We ran DFT (r2SCAN) on antipolar orthorhombic (Pbca) HfO$_2$ doped with 6.25 cat.% Ce (in-plane lattice fixed to the polar phase's (001) plane at -1% biaxial strain, most stable orientation of this phase, one Hf$_{30}$Ce$_2$O$_{64}$ special quasirandom structure) (remark: not checked against measurements) and found that its relative energy (polar Pca2_1 film = 0) is -17.0 meV per formula unit.
When SiHF$_3$* on W(110) is calculated with optB88-vdW//rev-vdW-DF2 (remark: the same calculation in rev-vdW-DF2 missed its lab check; some starts fell apart, so it may be short-lived), the adsorption energy (negative values indicate binding) is -0.28 eV and the formation energy relative to HF(g), SiH$_4$(g) and H$_2$(g) is -4.35 eV.
We ran LAK on r2SCAN geometries on an In atom (bonded to 5 O at 2.05 to 2.27 Å) in InGaZnO$_4$ in the amorphous state (quenched structure 6, no defects) (remark: such values missed their lab check, which had only other elements; a learned potential made the glass; the sign means little, as η is near 1) and found that its nuclear quadrupole interaction constant C_Q(¹¹⁵In) is -207 MHz.
When the gas-phase reaction TiH3 → TiH2 + H is calculated with a collision-limit estimate on ωB97M-V//PBE0-D3(BJ) (remark: not checked against measurements), the log10 of the upper-bound first-order rate constant (s⁻¹) in the high-pressure limit at 200 °C is -11.1, the log10 of the upper-bound first-order rate constant (s⁻¹) in the high-pressure limit at 300 °C is -6.3 and the log10 of the upper-bound first-order rate constant (s⁻¹) in the high-pressure limit at 400 °C is -2.9.
We ran ωB97M-V/SMD//B3LYP-D4 on the aqueous HF + H$_3$PO$_4$ etch step that breaks the Si-O bond of the SiO$_2$ model cluster Si(OH)$_2$F-OSi(OH)$_3$ (associative reaction path, 1 M etchant as a preformed complex, 3 added explicit waters) (remark: this method missed its lab check) and found that its electronic energy of the exit-channel complex relative to the separated-reactant asymptote is -69.6 kJ mol⁻¹.
We ran r2SCAN+rVV10 on the Cu_5 cluster on a 1T-PtSe$_2$ monolayer (lowest-energy structure lying parallel to the surface) (remark: the flat form isn't level) and found that its min. d(Cu–Cu), intracluster is 2.31 Å, its minimum distance to surface Se atoms is 2.31 Å, its cluster charge by Bader (QTAIM) partitioning is 0.62 e, its net spin magnetization of the cluster by Hirshfeld partitioning is 0.0 μ_B and its E$_{adh}$ (vs. isolated cluster at its as-adsorbed geometry, positive if bound) is 4.15 eV.
When the gas-phase dissociative ionization e⁻ + IrH(CO) → IrH + CO⁺ + 2 e⁻ is calculated with B2GP-PLYP-D3(BJ)//ωB97X-D3(BJ) (remark: not checked against measurements; includes a large, rough spin-orbit shift), the 0 K thermochemical threshold energy is 16.70 eV.
We ran rev-vdW-DF2 on the band of the symmetric N-H stretch of weakly hydrogen-bonded NH2 bonded to Si (5 modes per cell) at the reacting site before the step Mo(CO)6 → Mo(CO)5* + CO on β-Si$_3$N$_4$(0001) with surface densities of 6.0 nm⁻² for NH$_2$ and 6.0 nm⁻² for NH (in-plane cell area of 1.5 nm²) and found that its average length of the bonds undergoing the stretching vibration is 1.021 Å.